Simulation summary

[r2SCAN+rVV10] MgBiNaCl6 (P-31c, no. 163): nearest neighbours (Mg–Cl) = 2.51 Å, nearest neighbours (Bi–Cl) = 2.72 Å, nearest neighbours (Na–Cl) = 2.81 Å
[DFT (r2SCAN)] La4CoGa (C2/c): nearest neighbours (La–Co) = 2.66 Å, nearest neighbours (La–Ga) = 3.15 Å
[DFT (r2SCAN)] In3AuCa (P2_1/m, no. 11): nearest neighbours (Au–In) = 2.69 Å, nearest neighbours (Ca–Au) = 3.12 Å
[DFT (r2SCAN)] Ir6RuV3 (P2_1/m, no. 11): nearest neighbours (V–Ir) = 2.61 Å, nearest neighbours (V–Ru) = 2.64 Å, nearest neighbours (Ir–Ir) = 2.66 Å
[DFT (r2SCAN)] PuSm2Ca3N6 (C2/m, no. 12): nearest neighbours (Pu–N) = 2.12 Å, nearest neighbours (Sm–N) = 2.46 Å, nearest neighbours (Ca–N) = 2.49 Å
[DFT (r2SCAN)] Al5La3O12 (Ia-3d, no. 230): nearest neighbours (Al–O) = 1.79 Å, nearest neighbours (La–O) = 2.42 Å
[DFT (r2SCAN)] Ga23O27N5 (P1, no. 1): nearest neighbours (Ga–O) = 1.81 Å, nearest neighbours (Ga–N) = 1.86 Å
[DFT (r2SCAN)] B4TeO8 (C2/c): nearest neighbours (B–O) = 1.41 Å, nearest neighbours (Te–O) = 1.95 Å
[DFT (r2SCAN)] Fe2Ge (P-62m, no. 189): nearest neighbours (Fe–Ge) = 2.35 Å
[r2SCAN+rVV10] CuUBaAs3 (Cmcm, no. 63): nearest neighbours (Cu–As) = 2.42 Å, nearest neighbours (U–As) = 2.73 Å, nearest neighbours (Ba–As) = 3.27 Å
[DFT (r2SCAN)] GaCaBa (P4/nmm, no. 129): nearest neighbours (Ca–Ga) = 3.16 Å, nearest neighbours (Ba–Ga) = 3.43 Å
[r2SCAN+rVV10] NaRb2SbCl6 (P2_1/c, no. 14): nearest neighbours (Sb–Cl) = 2.65 Å, nearest neighbours (Na–Cl) = 2.73 Å, nearest neighbours (Rb–Cl) = 3.27 Å